At the harmonic transition-state theory on optB88-vdW//rev-vdW-DF2 level, HCOOH* → HCOO* + H* on Ru(10-15) precovered with 2.2 tmm nm⁻² (1.35 nm² cell, tmm: trimethylenemethane) (remark: the same calculation in rev-vdW-DF2 missed its lab check on clean surfaces' barriers; the layer rearranges into a lower form than its reference; an adsorbed state may be short-lived; the layer has a lower arrangement that the search missed; the barrier may be too high, as the path starts above the reactants' lowest state; counts from the reactant's rearranged layer; the top may be too high, as its layer is in a higher form than the reactant's; the search may have missed a lower arrangement of the layer) shows a log10 k<sub>fwd</sub> (s⁻¹) at 200 °C of 8.5, a log10 k<sub>fwd</sub> (s⁻¹) at 300 °C of 9.5 and a log10 k<sub>fwd</sub> (s⁻¹) at 400 °C of 10.1.
According to harmonic transition-state theory on RPBE//rev-vdW-DF2, IrF<sub>6</sub>* + B* → IrF<sub>5</sub>* + BF* over Ir(211) at an B precoverage of 3.7 per nm² (surface cell area 1.09 nm²) (remark: the barrier may be too high, as the path starts above the reactants' lowest state; may be too fast, as any rise to the separated fragments isn't counted) has a common logarithm of the rate constant of the forward reaction in s⁻¹ per site, at 200 °C and unit coverages of 5.8, a common logarithm of the rate constant of the forward reaction in s⁻¹ per site, at 300 °C and unit coverages of 7.0 and a common logarithm of the rate constant of the forward reaction in s⁻¹ per site, at 400 °C and unit coverages of 7.8.